First-principles data

HISS gives a-In-Ti-O (In:Ti = 5:1) containing an H_i defect (mean over sites) (remark: a learned potential made the glass; leaves out levels buried in the valence band, so may be too shallow) a filled Kohn-Sham level of H relative to the conduction band minimum, charge -1 of -3.06 eV.